formula & case & method & remark & Rice-Wang change in work of separation per solute atom, solute on the Si3N4 fracture surface (negative if embrittling) [eV] \\
\hline
N segregant at the coincidence interface between Ir(111) and β-Si3N4(0001) & one solute atom per 1.60 nm², matched at 25:3 surface cells, rotated by 30°, Si3N4 strained by 3.2% and 3.2% & RPBE & the same calculation in r2SCAN missed its lab check; an idealized interface, with no sites tried inside the Si3N4; may include a gain of the host's own; the fracture surfaces are metastable; includes a transfer of charge that parted faces wouldn't have & 0.74 \\